DFT results

r²SCAN gives an In dopant on a Ga site adjacent to interstitial Li (In_Ga–Li_i) in wurtzite gallium nitride in P63mc (charge +1, atom: N with 1 Li at 1.89 Å, 3 Ga at 1.97 to 1.99 Å and 1 In at 2.12 Å, 1.9 Å from the defect) a net Bader charge on N in the ground state of -1.65 e and a defect-induced change in the Bader charge on nitrogen of -0.04 e.